According to optB88-vdW on rev-vdW-DF2 geometries, an ordered monolayer of the carboxylic acid C13H23F3O2 (R-COOH → RCOO* + ½ H2, R = 12,12,12-trifluorododecyl) on clean W(110) (remark: not checked against measurements; a small difference, which magnifies errors; at one density or more, a carboxylate has bent over, and binds through its carbon too) has a reaction energy ΔE_r per molecule inserted into the monolayer (from 3.54 to 4.04 molecules/nm², negative if downhill) of -2.5 eV and a reaction energy ΔE_r per molecule inserted into the monolayer (from 4.04 to 4.72 molecules/nm², negative if downhill) of -4.0 eV.

At the optB88-vdW on rev-vdW-DF2 geometries level, an ordered monolayer of the carboxylic acid C7HF5O2 (R-COOH → RCOO* + H*, R = pentafluorophenyl, H* on a surface anion) on adsorbate-free monoclinic HfO2(-111) surface (remark: not checked against measurements; a small difference, which magnifies errors) shows a reaction energy ΔE_r per molecule inserted into the monolayer (from 2.29 to 3.44 molecules/nm², negative if downhill) of -3.1 eV.

According to BEEF-vdW on rev-vdW-DF2 geometries, an ordered monolayer of the alcohol C8H18O (R-OH → RO* + ½ H2, R = octyl) on pristine RuAl(110) (remark: not checked against measurements; r2SCAN+rVV10's magnetism here may be an artefact; a small difference, which magnifies errors) has a reaction energy ΔE_r per molecule inserted into the monolayer (from 3.19 to 3.99 molecules/nm², negative if downhill) of -1.8 eV and a reaction energy ΔE_r per molecule inserted into the monolayer (from 3.99 to 5.32 molecules/nm², negative if downhill) of -0.2 eV.

According to rev-vdW-DF2, an ordered monolayer of the carboxylic acid C13H26O2 (R-COOH → RCOO* + ½ H2, R = dodecyl) on clean Pt(111) (remark: not checked against measurements; a small difference, which magnifies errors) has a reaction energy ΔE_r per molecule inserted into the monolayer (from 3.75 to 4.28 molecules/nm², negative if downhill) of -1.3 eV and a reaction energy ΔE_r per molecule inserted into the monolayer (from 4.28 to 5.00 molecules/nm², negative if downhill) of -0.7 eV.